Calculated properties

vacancy-ordered double perovskite cesium hexabromoplatinate (110) surface, thickness t = 3.8 Å by r²SCAN+D3(BJ)-ATM -> electron affinity 4.43 eV
GeSnSTe [Amm2], sheet, 1 layer by rev-vdW-DF2 (remark: doubtful) -> electron affinity 3.91 eV
scrutinyite-type tin dioxide (001) surface, thickness t = 10.5 Å by LDA -> electron affinity 7.04 eV; vs measured: SnO2 (rutile, P42/mnm): electron affinity = 4.5 eV (approximate, from conduction band minimum versus vacuum)
coloradoite (mercury telluride), (110) facet, thickness t = 11.8 Å by HSE06 -> electron affinity 4.46 eV; vs measured: HgTe (F-43m): electron affinity = 5.5 eV
monoclinic In3GaAs2Sb2 (010) surface [Cm, No. 8], thickness t = 8.8 Å by PBEsol -> electron affinity 3.95 eV
γ-aluminum hydride (010) surface, thickness t = 7.3 Å by HSE06+D3(BJ) (remark: doubtful: the cells may differ in a second way, such as a distortion that only some of them made, so their differences needn't come from the stated change) -> electron affinity 4.01 eV
Sn8TeS3Se4, sheet by HSE06@PBE -> electron affinity 3.14 eV
BaSrPI [R3m], (11-20) surface, 4.6 Å film by LDA -> electron affinity 2.20 eV
Ga2S3 [Imm2], (100) surface, 3.6 Å film by HSE06 -> electron affinity 3.10 eV
tetragonal ordered PbTe0.5S0.5 (110) surface [P4/mmm, No. 123], thickness t = 12.6 Å by rev-vdW-DF2 -> electron affinity 4.10 eV
monoclinic strontium chromate (001) surface [P21/c, No. 14], thickness t = 10.3 Å by PBE (remark: doubtful) -> electron affinity 4.99 eV
MgGeN2 [P3m1], (11-20) surface, 9.7 Å film by PBE -> electron affinity 4.15 eV